Simulation summary

With PET-MAD, on structures that it relaxed and DFT didn't, we obtain for the (10-11) surface of AlB2-type HfB2 (P6/mmm) (remark: on (10−11), with the saddle 0.26 eV below the gas) an energy barrier for dissociating gaseous H₂ on the surface from a machine learning force field (MLFF), with structures optimised by the same model of 0.00 eV.